Al<sub>2</sub>O<sub>3</sub> on the As-terminated In<sub>0.5</sub>Ga<sub>0.5</sub>As(001) surface, As atom (bonded to 1 H at 1.52 Å, 1 Ga at 2.50 Å and 1 In at 2.65 Å; bonded to the added H; 0.8 Å into the In0.5Ga0.5As from the interface) at a regular As-As bond with added 2 H (charge 0; 1.2 Å into the In0.5Ga0.5As from the interface) in a stack
functional: HSE06 ΔSCF
remark: atoms' shifts narrowly missed their lab check; one small model of the interface; the alloy is an ordered stand-in; atoms move off their sites
core-level As 3d binding-energy shift (relative to the same atom without the defect): 0.06 eV